| Compound | System | Theory | Remark | Result |
|---|---|---|---|---|
| AlN | C_i center, charge +3, spin 1/2, about C3v symmetry, nucleus: Al with 3 N at 1.83 to 1.85 Å, 3.86 Å from the atom with the most spin, mean of 3 alike | HSE06 | this charge is never the stable one; a lower, rearranged state exists | quadrupole coupling eQVzz/h of ²⁷Al 26.7 MHz; field-gradient asymmetry η 0.13; net spin on the atom (in its Voronoi cell) 0.007 electrons; net p spin on the atom (in its PAW sphere) 0.001 electrons; net d spin on the atom (in its PAW sphere) 0.001 electrons |
| sapphire (Al2O3) | Si_Al-H_i complex, charge -1, spin 1/2, about C3 symmetry, nucleus: Al with 6 O at 1.78 to 1.99 Å, 3.94 Å from the atom with the most spin, mean of 3 alike | r²SCAN on HSE06 geometries | - | quadrupole coupling eQVzz/h of ²⁷Al -5.72 MHz; net spin on the atom (in its Voronoi cell) 0.002 electrons |